Relaxed structures from a DFT study of an adlayer of Cp on Al-terminated Ni2Al3(10-11)

They can include metastable forms and reference structures, such as a clean host or a free molecule. Learned potentials proposed many of the starting structures, and made any amorphous part.

A slab (Al96C35H35Ni48), relaxed in rev-vdW-DF2 with the first 80 atoms held:
214
Lattice="14.4624 0 0 -5.5086 13.3723 0 0 0 27.5" pbc="T T F"
Al 3.022 0.398 6
Al 11.372 2.069 6
Al 5.26 3.741 6
Al -0.852 5.412 6
Al 7.498 7.084 6
Al 1.386 8.755 6
Al 9.737 10.427 6
Al 3.625 12.099 6
Al 5.679 1.039 6.108
Al 8.526 1.554 6.054
Al -0.432 2.711 6.108
Al 2.414 3.226 6.054
Al 7.918 4.382 6.108
Al 10.764 4.897 6.054
Al 1.806 6.054 6.108
Al 4.652 6.569 6.054
Al 10.156 7.725 6.108
Al -1.46 8.24 6.054
Al 4.044 9.397 6.108
Al 6.891 9.912 6.054
Al -2.068 11.068 6.108
Al 0.779 11.583 6.054
Al 6.283 12.74 6.108
Al -5.333 13.255 6.054
Ni 1.365 1.507 7.418
Ni 9.716 3.178 7.418
Ni 3.604 4.85 7.418
Ni -2.508 6.521 7.418
Ni 5.842 8.193 7.418
Ni -0.27 9.864 7.418
Ni 8.081 11.536 7.418
Ni 1.969 13.207 7.418
Ni 10.133 0.478 7.528
Ni 4.022 2.149 7.528
Ni 12.372 3.821 7.528
Ni 6.26 5.492 7.528
Ni 0.148 7.164 7.528
Ni 8.498 8.835 7.528
Ni 2.386 10.507 7.528
Ni -3.725 12.178 7.528
Al 5.819 0.945 8.839
Al -0.292 2.617 8.839
Al 8.058 4.288 8.839
Al 1.946 5.96 8.839
Al 10.296 7.631 8.839
Al 4.184 9.303 8.839
Al -1.928 10.974 8.839
Al 6.423 12.646 8.839
Al 2.973 0.43 8.892
Al 8.477 1.587 8.946
Al 11.324 2.102 8.892
Al 2.365 3.258 8.946
Al 5.212 3.773 8.892
Al 10.716 4.929 8.946
Al -0.9 5.445 8.892
Al 4.604 6.601 8.946
Al 7.45 7.116 8.892
Al -1.508 8.273 8.946
Al 1.338 8.788 8.892
Al 6.843 9.944 8.946
Al 9.689 10.459 8.892
Al 0.73 11.616 8.946
Al 3.577 12.131 8.892
Al -5.381 13.287 8.946
Ni 10.275 0.383 10.257
Ni 4.163 2.054 10.257
Ni 12.514 3.726 10.257
Ni 6.402 5.397 10.257
Ni 0.29 7.069 10.257
Ni 8.64 8.74 10.257
Ni 2.529 10.412 10.257
Ni -3.583 12.083 10.257
Ni 12.932 1.025 10.366
Ni 6.82 2.696 10.366
Ni 0.708 4.368 10.366
Ni 9.058 6.04 10.366
Ni 2.946 7.711 10.366
Ni -3.166 9.383 10.366
Ni 5.185 11.054 10.366
Ni -0.927 12.726 10.366
Al 4.728 6.518 11.621
Al -1.378 8.218 11.643
Al -5.25 13.178 11.649
Al 2.911 0.479 11.714
Al 5.772 0.963 11.732
Al 8.635 1.516 11.709
Al -0.345 2.662 11.731
Al 2.498 3.174 11.654
Al 5.16 3.818 11.726
Al 10.837 4.809 11.714
Al -0.973 5.503 11.695
Al 1.881 5.991 11.744
Al 7.416 7.149 11.743
Al 4.145 9.315 11.723
Al 6.99 9.867 11.659
Al 0.853 11.533 11.664
Al 3.491 12.161 11.724
Al 6.374 12.673 11.728
Al 11.287 2.135 11.798
Al 8.026 4.316 11.76
Al 10.263 7.657 11.752
Al 1.309 8.83 11.812
Al 9.65 10.465 11.793
Al -1.984 11.02 11.769
Ni 13.09 0.917 13.085
Ni 6.924 2.604 13.111
Ni 5.291 10.952 13.138
Ni 1.254 1.578 13.183
Ni 0.895 4.251 13.197
Ni 3.504 4.886 13.179
Ni 9.228 5.932 13.236
Ni -2.604 6.524 13.239
Ni 3.089 7.583 13.164
Ni 5.815 8.238 13.182
Ni -3 9.311 13.206
Ni -0.332 9.942 13.222
Ni 8.018 11.591 13.168
Ni -0.791 12.617 13.2
Ni 1.898 13.29 13.179
Ni 9.645 3.243 13.276
Al 2.965 0.377 14.347
Al -0.838 5.396 14.332
Al 4.908 6.38 14.324
Al 5.219 3.714 14.422
Al -1.219 8.074 14.37
Al 3.751 12.338 14.409
Al 11.268 1.942 14.526
Al -0.452 2.682 14.54
Al 2.601 3.069 14.488
Al 7.459 7.016 14.474
Al 10.264 7.702 14.548
Al 4.149 9.291 14.499
Al 6.975 9.881 14.486
Al 9.751 10.536 14.532
Al 0.955 11.542 14.474
Al -5.194 13.177 14.506
Al 5.721 0.996 14.585
Al 7.927 4.318 14.605
Al 1.872 5.996 14.615
Al 1.342 8.687 14.574
Al 6.407 12.676 14.554
Al 8.554 1.535 14.665
Al -1.942 10.997 14.72
Al 10.864 4.798 14.755
C 2.006 9.519 16.342
C 9.095 9.721 16.335
C 1.631 11.023 16.325
C 12.05 1.492 16.398
C 9.589 8.256 16.385
C 3.554 9.528 16.434
C 7.547 9.609 16.43
C 7.744 2.047 16.487
C 13.492 2.055 16.464
C 7.518 3.58 16.515
C 6.703 13.325 16.503
C 6.334 1.433 16.565
H 12.128 4.064 16.594
C 2.181 5.96 16.71
H -3.286 11.037 16.729
C 2.861 11.753 16.728
C -0.11 0.9 16.763
C 6.086 3.751 16.849
H 3.588 4.206 16.827
C 11.302 4.754 16.833
H 2.91 6.777 16.779
C 8.411 7.442 16.776
C 7.278 8.217 16.823
C 3.923 10.889 16.829
C -2.189 11.011 16.811
C 8.123 13.098 16.802
C 5.447 2.533 16.93
H -1.955 6.672 16.931
H 0.756 11.266 16.947
H 0.952 0.968 17.009
C 2.587 4.587 16.984
H 10.448 8.096 17.047
H 4.013 8.727 17.034
H 2.886 12.8 17.036
H 6.208 0.501 17.134
H -0.82 2.903 17.141
H 5.647 4.707 17.142
H 8.475 6.398 17.091
H 6.291 7.848 17.117
H 7.048 10.365 17.055
H 4.93 11.173 17.137
H 8.548 12.136 17.092
H 11.431 1.88 17.221
H 4.404 2.385 17.218
H 8.192 4.132 17.186
H 1.552 9.016 17.215
H 9.486 10.275 17.21
H 6.005 12.827 17.189
H 8.385 1.715 17.326
C 0.869 6.097 17.323
H -1.923 8.795 17.258
C 11.77 6.027 17.407
H 0.298 7.023 17.36
H -1.865 13.196 17.355
C -1.659 9.824 17.5
C 1.55 3.943 17.647
C -1.636 12.149 17.561
H 9.94 3.228 17.823
C 0.486 4.876 17.848
C 10.4 4.213 17.862
H 1.557 2.907 17.986
H -0.466 4.675 18.338
C -0.834 10.229 18.52
C 11.154 6.24 18.611
C -0.825 11.674 18.561
C 10.299 5.111 18.893
H -0.275 9.578 19.192
H 11.278 7.113 19.253
H -0.262 12.277 19.274
H 9.69 4.991 19.79

A slab (Al96C35H35Ni48), relaxed in rev-vdW-DF2 with the first 80 atoms held:
214
Lattice="14.4624 0 0 -5.5086 13.3723 0 0 0 27.5" pbc="T T F"
Al 3.022 0.398 6
Al 11.372 2.069 6
Al 5.26 3.741 6
Al -0.852 5.412 6
Al 7.498 7.084 6
Al 1.386 8.755 6
Al 9.737 10.427 6
Al 3.625 12.099 6
Al 5.679 1.039 6.108
Al 8.526 1.554 6.054
Al -0.432 2.711 6.108
Al 2.414 3.226 6.054
Al 7.918 4.382 6.108
Al 10.764 4.897 6.054
Al 1.806 6.054 6.108
Al 4.652 6.569 6.054
Al 10.156 7.725 6.108
Al -1.46 8.24 6.054
Al 4.044 9.397 6.108
Al 6.891 9.912 6.054
Al -2.068 11.068 6.108
Al 0.779 11.583 6.054
Al 6.283 12.74 6.108
Al -5.333 13.255 6.054
Ni 1.365 1.507 7.418
Ni 9.716 3.178 7.418
Ni 3.604 4.85 7.418
Ni -2.508 6.521 7.418
Ni 5.842 8.193 7.418
Ni -0.27 9.864 7.418
Ni 8.081 11.536 7.418
Ni 1.969 13.207 7.418
Ni 10.133 0.478 7.528
Ni 4.022 2.149 7.528
Ni 12.372 3.821 7.528
Ni 6.26 5.492 7.528
Ni 0.148 7.164 7.528
Ni 8.498 8.835 7.528
Ni 2.386 10.507 7.528
Ni -3.725 12.178 7.528
Al 5.819 0.945 8.839
Al -0.292 2.617 8.839
Al 8.058 4.288 8.839
Al 1.946 5.96 8.839
Al 10.296 7.631 8.839
Al 4.184 9.303 8.839
Al -1.928 10.974 8.839
Al 6.423 12.646 8.839
Al 2.973 0.43 8.892
Al 8.477 1.587 8.946
Al 11.324 2.102 8.892
Al 2.365 3.258 8.946
Al 5.212 3.773 8.892
Al 10.716 4.929 8.946
Al -0.9 5.445 8.892
Al 4.604 6.601 8.946
Al 7.45 7.116 8.892
Al -1.508 8.273 8.946
Al 1.338 8.788 8.892
Al 6.843 9.944 8.946
Al 9.689 10.459 8.892
Al 0.73 11.616 8.946
Al 3.577 12.131 8.892
Al -5.381 13.287 8.946
Ni 10.275 0.383 10.257
Ni 4.163 2.054 10.257
Ni 12.514 3.726 10.257
Ni 6.402 5.397 10.257
Ni 0.29 7.069 10.257
Ni 8.64 8.74 10.257
Ni 2.529 10.412 10.257
Ni -3.583 12.083 10.257
Ni 12.932 1.025 10.366
Ni 6.82 2.696 10.366
Ni 0.708 4.368 10.366
Ni 9.058 6.04 10.366
Ni 2.946 7.711 10.366
Ni -3.166 9.383 10.366
Ni 5.185 11.054 10.366
Ni -0.927 12.726 10.366
Al 4.726 6.524 11.617
Al -1.378 8.208 11.644
Al 2.903 0.477 11.727
Al 5.77 0.963 11.744
Al 8.624 1.498 11.711
Al 11.267 2.15 11.713
Al -0.323 2.641 11.699
Al 2.498 3.163 11.672
Al 5.159 3.821 11.717
Al 10.848 4.823 11.714
Al -0.958 5.485 11.72
Al 1.892 5.992 11.729
Al 7.41 7.155 11.736
Al 4.14 9.329 11.734
Al 6.986 9.87 11.667
Al 0.854 11.537 11.671
Al 3.497 12.157 11.733
Al 6.376 12.674 11.729
Al -5.255 13.174 11.676
Al 8.018 4.324 11.756
Al 10.259 7.656 11.76
Al 1.308 8.832 11.811
Al 9.641 10.47 11.783
Al -1.983 11.018 11.768
Ni 13.085 0.907 13.146
Ni 6.934 2.601 13.114
Ni 1.224 1.587 13.241
Ni 0.899 4.265 13.188
Ni 3.498 4.88 13.176
Ni 9.238 5.925 13.249
Ni 3.096 7.592 13.171
Ni 5.805 8.245 13.178
Ni -3.005 9.302 13.197
Ni -0.336 9.943 13.222
Ni 5.302 10.966 13.179
Ni 8.002 11.592 13.18
Ni -0.801 12.622 13.212
Ni 1.909 13.288 13.204
Ni 9.628 3.246 13.254
Ni -2.59 6.505 13.256
Al 11.268 1.955 14.329
Al 4.916 6.372 14.313
Al 2.952 0.389 14.362
Al -0.578 2.768 14.431
Al 5.198 3.689 14.401
Al -0.805 5.423 14.369
Al -1.223 8.083 14.371
Al 3.74 12.316 14.429
Al 7.463 7.014 14.46
Al 4.143 9.297 14.522
Al 6.972 9.865 14.514
Al 9.73 10.504 14.507
Al 0.94 11.543 14.485
Al 5.719 0.996 14.601
Al 2.554 3.099 14.557
Al 7.903 4.324 14.595
Al 1.876 6.027 14.582
Al 10.296 7.69 14.563
Al 1.335 8.692 14.576
Al 6.4 12.709 14.591
Al -5.223 13.172 14.588
Al 8.569 1.533 14.685
Al 10.889 4.759 14.748
Al -1.96 10.993 14.719
C 9.09 9.645 16.318
C 9.708 8.233 16.439
C 7.546 9.413 16.406
C 1.97 9.512 16.352
C 1.562 11.008 16.351
C 7.754 2.041 16.493
C 7.584 3.581 16.518
H 12.199 4.124 16.505
C 3.52 9.556 16.451
C 6.315 1.475 16.558
H 3.838 4.59 16.732
C 7.394 7.965 16.729
H -3.298 10.861 16.719
C 7.01 12.728 16.724
C 2.766 4.696 16.833
C 11.319 4.715 16.821
C 2.059 5.946 16.753
C 8.612 7.334 16.81
C -2.209 10.991 16.815
C 2.758 11.751 16.802
C 8.438 13.032 16.782
C 5.474 2.619 16.936
C 6.173 3.801 16.888
H 2.543 6.911 16.917
C 3.844 10.921 16.89
H 0.66 11.223 16.943
H 6.64 11.718 16.886
H 9.204 12.273 16.943
H 6.446 7.51 17.028
H 3.987 8.756 17.05
H 8.762 6.292 17.104
H -2.136 6.732 17.051
H 10.589 8.16 17.085
H 2.75 12.798 17.113
C 11.834 0.52 17.192
H 6.163 0.567 17.16
C -0.401 0.991 17.24
H 4.431 2.517 17.238
C 1.857 3.683 17.162
H 8.3 4.107 17.165
H 5.782 4.777 17.181
C 0.702 5.658 17.168
H 1.521 8.995 17.223
H 7.048 10.027 17.173
H 9.412 10.267 17.174
H -2.176 13.229 17.237
H 10.753 0.608 17.305
H -0.073 6.405 17.318
H 4.825 11.23 17.253
H 0.54 1.497 17.432
H 8.357 1.696 17.356
H 2.126 2.648 17.368
C 0.579 4.294 17.381
H -1.668 8.856 17.396
C 12.772 1.519 17.466
C 11.685 5.972 17.492
C -1.823 12.232 17.508
C -1.558 9.924 17.59
H 10.102 3.002 17.68
H -0.327 3.79 17.701
H 12.531 2.512 17.834
C 10.489 4.011 17.809
C -0.825 10.487 18.603
C -0.987 11.922 18.551
C 11.078 6.028 18.718
C 10.334 4.806 18.916
H -0.52 12.631 19.235
H -0.21 9.951 19.326
H 11.134 6.855 19.426
H 9.754 4.559 19.806

A slab (Al96C35H35Ni48), relaxed in rev-vdW-DF2 with the first 80 atoms held:
214
Lattice="14.4624 0 0 -5.5086 13.3723 0 0 0 27.5" pbc="T T F"
Al 3.022 0.398 6
Al 11.372 2.069 6
Al 5.26 3.741 6
Al -0.852 5.412 6
Al 7.498 7.084 6
Al 1.386 8.755 6
Al 9.737 10.427 6
Al 3.625 12.099 6
Al 5.679 1.039 6.108
Al 8.526 1.554 6.054
Al -0.432 2.711 6.108
Al 2.414 3.226 6.054
Al 7.918 4.382 6.108
Al 10.764 4.897 6.054
Al 1.806 6.054 6.108
Al 4.652 6.569 6.054
Al 10.156 7.725 6.108
Al -1.46 8.24 6.054
Al 4.044 9.397 6.108
Al 6.891 9.912 6.054
Al -2.068 11.068 6.108
Al 0.779 11.583 6.054
Al 6.283 12.74 6.108
Al -5.333 13.255 6.054
Ni 1.365 1.507 7.418
Ni 9.716 3.178 7.418
Ni 3.604 4.85 7.418
Ni -2.508 6.521 7.418
Ni 5.842 8.193 7.418
Ni -0.27 9.864 7.418
Ni 8.081 11.536 7.418
Ni 1.969 13.207 7.418
Ni 10.133 0.478 7.528
Ni 4.022 2.149 7.528
Ni 12.372 3.821 7.528
Ni 6.26 5.492 7.528
Ni 0.148 7.164 7.528
Ni 8.498 8.835 7.528
Ni 2.386 10.507 7.528
Ni -3.725 12.178 7.528
Al 5.819 0.945 8.839
Al -0.292 2.617 8.839
Al 8.058 4.288 8.839
Al 1.946 5.96 8.839
Al 10.296 7.631 8.839
Al 4.184 9.303 8.839
Al -1.928 10.974 8.839
Al 6.423 12.646 8.839
Al 2.973 0.43 8.892
Al 8.477 1.587 8.946
Al 11.324 2.102 8.892
Al 2.365 3.258 8.946
Al 5.212 3.773 8.892
Al 10.716 4.929 8.946
Al -0.9 5.445 8.892
Al 4.604 6.601 8.946
Al 7.45 7.116 8.892
Al -1.508 8.273 8.946
Al 1.338 8.788 8.892
Al 6.843 9.944 8.946
Al 9.689 10.459 8.892
Al 0.73 11.616 8.946
Al 3.577 12.131 8.892
Al -5.381 13.287 8.946
Ni 10.275 0.383 10.257
Ni 4.163 2.054 10.257
Ni 12.514 3.726 10.257
Ni 6.402 5.397 10.257
Ni 0.29 7.069 10.257
Ni 8.64 8.74 10.257
Ni 2.529 10.412 10.257
Ni -3.583 12.083 10.257
Ni 12.932 1.025 10.366
Ni 6.82 2.696 10.366
Ni 0.708 4.368 10.366
Ni 9.058 6.04 10.366
Ni 2.946 7.711 10.366
Ni -3.166 9.383 10.366
Ni 5.185 11.054 10.366
Ni -0.927 12.726 10.366
Al 4.728 6.518 11.621
Al -1.378 8.219 11.642
Al -5.25 13.179 11.649
Al 2.911 0.48 11.713
Al 5.773 0.963 11.732
Al 8.635 1.517 11.709
Al -0.345 2.662 11.731
Al 2.499 3.174 11.653
Al 5.16 3.818 11.726
Al 10.837 4.809 11.714
Al -0.973 5.503 11.695
Al 1.881 5.992 11.745
Al 7.416 7.149 11.743
Al 4.144 9.315 11.723
Al 6.99 9.868 11.659
Al 0.854 11.533 11.664
Al 3.492 12.161 11.724
Al 6.373 12.673 11.729
Al 11.287 2.135 11.798
Al 8.027 4.317 11.761
Al 10.263 7.657 11.752
Al 1.31 8.829 11.812
Al 9.649 10.466 11.793
Al -1.984 11.021 11.77
Ni 13.09 0.917 13.085
Ni 6.925 2.604 13.112
Ni 5.292 10.953 13.138
Ni 1.255 1.578 13.183
Ni 0.896 4.25 13.197
Ni 3.506 4.887 13.179
Ni 9.229 5.934 13.238
Ni -2.603 6.523 13.239
Ni 3.09 7.583 13.164
Ni 5.815 8.238 13.182
Ni -2.999 9.311 13.204
Ni -0.331 9.943 13.222
Ni 8.017 11.592 13.167
Ni -0.79 12.617 13.2
Ni 1.898 13.291 13.179
Ni 9.646 3.244 13.276
Al 2.963 0.372 14.344
Al -0.836 5.397 14.332
Al 4.909 6.381 14.324
Al 5.222 3.716 14.424
Al -1.217 8.073 14.366
Al 3.751 12.339 14.409
Al 11.268 1.943 14.526
Al -0.451 2.682 14.541
Al 2.604 3.066 14.485
Al 7.46 7.017 14.474
Al 10.268 7.705 14.55
Al 4.149 9.292 14.5
Al 6.976 9.881 14.486
Al 9.753 10.539 14.53
Al 0.955 11.543 14.475
Al -5.196 13.178 14.507
Al 5.72 0.997 14.584
Al 7.929 4.319 14.606
Al 1.874 5.995 14.616
Al 1.342 8.687 14.575
Al 6.407 12.676 14.555
Al 8.554 1.536 14.665
Al -1.94 10.994 14.722
Al 10.865 4.799 14.755
C 2.004 9.521 16.342
C 9.097 9.726 16.332
C 1.627 11.025 16.328
C 12.05 1.493 16.398
C 9.602 8.265 16.39
C 3.551 9.531 16.433
C 7.55 9.606 16.427
C 7.744 2.049 16.487
C 13.493 2.056 16.464
C 7.519 3.581 16.516
C 6.704 13.325 16.503
C 6.333 1.434 16.564
H 12.139 4.074 16.593
C 2.183 5.961 16.711
H -3.282 10.992 16.729
C 2.856 11.755 16.73
C -0.109 0.901 16.763
C 6.086 3.753 16.848
H 3.589 4.207 16.829
C 11.309 4.761 16.831
H 2.912 6.778 16.781
C 8.431 7.445 16.782
C 7.29 8.21 16.82
C 3.92 10.893 16.828
C -2.184 11.011 16.813
C 8.125 13.099 16.802
C 5.447 2.534 16.928
H -1.954 6.682 16.931
H 0.953 0.97 17.009
C 2.588 4.588 16.986
H 10.465 8.114 17.049
H 4.011 8.731 17.035
H 0.752 11.267 16.95
H 2.881 12.802 17.038
H 6.206 0.502 17.131
H -0.82 2.903 17.142
H 5.646 4.708 17.142
H 8.501 6.401 17.095
H 6.306 7.833 17.114
H 7.049 10.355 17.059
H 4.926 11.178 17.136
H 8.55 12.137 17.093
H 11.432 1.881 17.221
H 4.404 2.386 17.217
H 8.192 4.133 17.189
H 1.551 9.018 17.216
H 9.483 10.287 17.206
H 6.008 12.828 17.192
H 8.385 1.716 17.326
C 0.87 6.099 17.322
H -1.838 8.817 17.311
H -1.944 13.22 17.308
C 11.773 6.035 17.406
H 0.3 7.025 17.358
C -1.616 9.861 17.532
C -1.677 12.186 17.539
C 1.55 3.944 17.648
H 9.947 3.232 17.818
C 0.486 4.878 17.847
C 10.406 4.216 17.859
H 1.557 2.909 17.988
H -0.466 4.678 18.336
C -0.814 10.32 18.547
C 11.156 6.244 18.61
C -0.855 11.765 18.554
C 10.303 5.113 18.891
H -0.236 9.706 19.238
H 11.277 7.117 19.253
H -0.317 12.404 19.254
H 9.693 4.993 19.787

A slab (Al96C35H35Ni48), relaxed in rev-vdW-DF2 with the first 80 atoms held:
214
Lattice="14.4624 0 0 -5.5086 13.3723 0 0 0 27.5" pbc="T T F"
Al 3.022 0.398 6
Al 11.372 2.069 6
Al 5.26 3.741 6
Al -0.852 5.412 6
Al 7.498 7.084 6
Al 1.386 8.755 6
Al 9.737 10.427 6
Al 3.625 12.099 6
Al 5.679 1.039 6.108
Al 8.526 1.554 6.054
Al -0.432 2.711 6.108
Al 2.414 3.226 6.054
Al 7.918 4.382 6.108
Al 10.764 4.897 6.054
Al 1.806 6.054 6.108
Al 4.652 6.569 6.054
Al 10.156 7.725 6.108
Al -1.46 8.24 6.054
Al 4.044 9.397 6.108
Al 6.891 9.912 6.054
Al -2.068 11.068 6.108
Al 0.779 11.583 6.054
Al 6.283 12.74 6.108
Al -5.333 13.255 6.054
Ni 1.365 1.507 7.418
Ni 9.716 3.178 7.418
Ni 3.604 4.85 7.418
Ni -2.508 6.521 7.418
Ni 5.842 8.193 7.418
Ni -0.27 9.864 7.418
Ni 8.081 11.536 7.418
Ni 1.969 13.207 7.418
Ni 10.133 0.478 7.528
Ni 4.022 2.149 7.528
Ni 12.372 3.821 7.528
Ni 6.26 5.492 7.528
Ni 0.148 7.164 7.528
Ni 8.498 8.835 7.528
Ni 2.386 10.507 7.528
Ni -3.725 12.178 7.528
Al 5.819 0.945 8.839
Al -0.292 2.617 8.839
Al 8.058 4.288 8.839
Al 1.946 5.96 8.839
Al 10.296 7.631 8.839
Al 4.184 9.303 8.839
Al -1.928 10.974 8.839
Al 6.423 12.646 8.839
Al 2.973 0.43 8.892
Al 8.477 1.587 8.946
Al 11.324 2.102 8.892
Al 2.365 3.258 8.946
Al 5.212 3.773 8.892
Al 10.716 4.929 8.946
Al -0.9 5.445 8.892
Al 4.604 6.601 8.946
Al 7.45 7.116 8.892
Al -1.508 8.273 8.946
Al 1.338 8.788 8.892
Al 6.843 9.944 8.946
Al 9.689 10.459 8.892
Al 0.73 11.616 8.946
Al 3.577 12.131 8.892
Al -5.381 13.287 8.946
Ni 10.275 0.383 10.257
Ni 4.163 2.054 10.257
Ni 12.514 3.726 10.257
Ni 6.402 5.397 10.257
Ni 0.29 7.069 10.257
Ni 8.64 8.74 10.257
Ni 2.529 10.412 10.257
Ni -3.583 12.083 10.257
Ni 12.932 1.025 10.366
Ni 6.82 2.696 10.366
Ni 0.708 4.368 10.366
Ni 9.058 6.04 10.366
Ni 2.946 7.711 10.366
Ni -3.166 9.383 10.366
Ni 5.185 11.054 10.366
Ni -0.927 12.726 10.366
Al 8.59 1.493 11.642
Al 2.496 3.178 11.649
Al 6.956 9.867 11.639
Al -5.251 13.181 11.65
Al 2.915 0.49 11.704
Al 11.247 2.138 11.678
Al -0.345 2.658 11.696
Al 7.997 4.32 11.748
Al 10.877 4.85 11.688
Al -0.945 5.512 11.733
Al 1.914 5.985 11.746
Al 4.73 6.491 11.674
Al 7.393 7.174 11.694
Al -1.382 8.201 11.694
Al 0.844 11.529 11.664
Al 6.384 12.648 11.7
Al 5.766 0.981 11.781
Al 5.172 3.774 11.793
Al 10.263 7.663 11.756
Al 1.277 8.808 11.813
Al 4.136 9.345 11.755
Al 9.63 10.48 11.756
Al -1.98 11.013 11.776
Al 3.529 12.162 11.765
Ni 13.081 0.914 13.103
Ni 1.224 1.562 13.139
Ni 9.211 5.912 13.114
Ni 7.008 2.586 13.213
Ni 9.653 3.238 13.164
Ni 0.865 4.259 13.207
Ni 3.55 4.851 13.244
Ni -2.579 6.571 13.219
Ni 3.099 7.622 13.16
Ni 5.757 8.249 13.186
Ni -3.03 9.302 13.231
Ni 7.982 11.597 13.215
Ni -0.788 12.658 13.23
Ni 1.922 13.244 13.238
Ni -0.379 9.934 13.269
Ni 5.375 10.912 13.275
Al 2.903 0.371 14.324
Al 11.401 2.149 14.299
Al 7.401 6.882 14.317
Al 7.273 9.626 14.342
Al 8.827 1.359 14.405
Al -0.946 5.286 14.433
Al 9.778 10.503 14.449
Al 6.237 12.836 14.448
Al -0.447 2.645 14.503
Al 2.57 3.056 14.467
Al 5.407 3.963 14.514
Al 1.935 5.99 14.538
Al 4.758 6.538 14.547
Al 0.965 11.483 14.459
Al 3.607 12.019 14.52
Al -5.217 13.17 14.511
Al 5.831 0.997 14.643
Al 8.087 4.267 14.649
Al 10.896 4.823 14.622
Al 10.123 7.636 14.62
Al -1.385 8.155 14.557
Al 1.437 8.849 14.557
Al 4.105 9.308 14.67
Al -2.002 11.089 14.723
C 3.344 1.65 16.004
C 4.851 1.756 16.261
C 0.869 7.963 16.34
H 2.912 0.711 16.42
C 1.431 6.522 16.434
C -0.674 7.788 16.442
C 5.033 3.269 16.487
C 10.161 5.243 16.473
H 6.128 7.358 16.461
C 8.735 4.659 16.596
C 9.982 6.784 16.561
H 5.405 9.825 16.634
C 2.737 2.859 16.67
H -3.197 9.036 16.699
C -0.073 0.789 16.821
C 13.595 1.985 16.834
C -0.883 6.372 16.832
C 4.666 9.024 16.808
C 3.43 12.221 16.767
C 8.006 13.056 16.841
C 12.176 0.171 16.869
C 12.232 1.59 16.908
C 0.302 5.688 16.861
C 5.172 7.649 16.882
C -1.996 10.943 16.898
C 2.086 11.718 16.911
H 8.305 12.014 16.922
C 8.854 0.272 16.987
H 1 0.734 16.974
H 1.712 2.94 17.028
H 5.922 3.593 17.044
C 3.753 3.746 16.958
H 2.341 6.431 17.043
C 8.589 6.969 17.026
H -0.977 10.539 16.96
H 1.809 10.667 16.966
H 4.31 11.626 17.01
H 9.695 0.948 17.111
H 11.399 2.274 17.077
H -0.514 2.974 17.121
C 7.909 5.783 17.065
H -1.843 5.958 17.141
H -1.159 8.485 17.138
C -3.141 10.053 17.067
C 1.227 12.798 17.12
H 5.803 12.938 17.126
C 7.516 0.619 17.171
H 5.067 1.235 17.213
H 8.654 3.734 17.191
H 0.409 4.649 17.173
H 10.725 7.271 17.212
H 1.254 8.57 17.182
H 10.81 4.87 17.288
H 8.172 7.935 17.322
H 0.16 12.71 17.285
H 7.155 1.623 17.376
H 3.579 4.719 17.415
H 6.877 5.668 17.395
C -2.331 12.118 17.696
C -4.114 10.696 17.812
C 3.774 9.147 17.943
H -1.664 12.948 17.918
C 4.57 7.015 17.971
H 9.378 10.279 18.082
C -3.598 11.968 18.22
H 4.786 6.007 18.319
H 3.27 10.053 18.262
C 3.693 7.932 18.605
H -4.115 12.683 18.858
H 3.065 7.719 19.469
